Calculated properties

DFT-PBEsol predicts that a 3-atom Mg cluster on β-Si$_3$N$_4$(10$\bar{1}$0) with 4.5 NH$_2$ and 4.5 NH per nm² (unreacted on the surface) (remark: the same calculation in r2SCAN+rVV10 missed its lab check; the flat form isn't level) has an energy of the heaped or upright form relative to the flat-lying form of 0.15 eV.
r²SCAN+rVV10 predicts that a 6-atom Fe cluster on TiN(111), with a full layer of O in the places of the next N (unreacted with the surface) (remark: this method missed its lab check; an idealized termination) has an energy of the heaped or upright form relative to the flat-lying form of -0.78 eV.
DFT-PBEsol predicts that a 6-atom W cluster on bare monoclinic ZrO2(-111) (unreacted with the surface) (remark: the same calculation in r2SCAN+rVV10 missed its lab check; rests on an intact structure that is metastable against reacting with the surface) has an energy of the heaped or upright form relative to the flat-lying form of -1.57 eV.
RPBE gives Fe_6/TaC(100) (clean surface) (unreacted on the surface) (remark: the same calculation in r2SCAN+rVV10 missed its lab check; a larger cell may hold a lower, longer shape) an energy of the heaped or upright form relative to the flat-lying form of -0.01 eV.
DFT-PBEsol gives a 6-atom In cluster on bare TiC(100) (unreacted with the surface) (remark: the same calculation in r2SCAN+rVV10 missed its lab check; a larger cell may hold a lower, longer shape) an energy of the heaped or upright form relative to the flat-lying form of 0.18 eV.
rev-vdW-DF2 predicts that a 3-atom aluminum cluster on the bare (110) surface of rutile TiO$_2$ (unreacted on the surface) (remark: the same calculation in r2SCAN+rVV10 missed its lab check; an atom lies within the surface; the lowest form lies wholly beneath the top layer; the two forms lie at unlike depths, so it's no preference of shape; depends on the slab's thickness) has an energy of the heaped or upright form relative to the flat-lying form of 2.27 eV.